DFT results

crystal & case & theory & remark & reaction enthalpy at 298 K [eV] \\
\hline
reaction Sc(acac)3(g) + SiH3N(CH3)2(g) → ScSi(s) + 9/4 CH3C(O)CHCCH2(g) + CH3NCH2(g) + 15/4 CO(g) + 23/4 H2(g) & acac: acetylacetonate & ωB97M-V with measured sublimation enthalpies and rev-vdW-DF2's formation energy of the solid & this method missed its lab check & 14.23 \\